Computed values

[LDA] RbScF4 [P4/mbm] (remark: doubtful): me* = 2.61 m₀
[PBEsol] SrCaZr2O6 [P4/mmm]: me* = 0.50 m₀
[revPBE] SnSi2Ge3 [Cc] (remark: doubtful): me* = 0.02 m₀
[PBEsol] ZrGeSiO6 [P2]: me* = 0.74 m₀
[PBE+D3(BJ)] AlB7N8 [Pmm2], under an applied pressure of 2 GPa: me* = 0.55 m₀
[LAK] Ge5SiN8 [I-4]: me* = 0.28 m₀
[PBEsol] LuAlO3 (LuAP) [P63/mmc]: me* = 0.36 m₀
[PBE] AlBN2 [P-4m2], (110) in-plane biaxial strain of -1%: me* = 0.43 m₀